GaN (gallium mononitride), (Ca_Ga–Sn_Ga) defect complex, charge +1, spin 1/2, about C1 symmetry, nucleus: Ga with 4 N at 1.92 to 1.99 Å, 1.99 Å from the atom with the most spin by r2SCAN on HSE06 geometries (remark: the isotropic part lacks core polarization; in a test radical the isotropic part was over 25% off the all-electron value) -> gallium-69 contact hyperfine constant -80.9 MHz, ⁶⁹Ga anisotropic hyperfine parameter b (A∥ = a + 2b) -2.27 MHz